formula; space group; case; theory; ionization potential [eV]
(010)-oriented ordered Sn0.25Si0.25Ge0.5 surface; Pmc2_1; 7.1 Å layer with hydrogen surface passivation; HISS; 4.87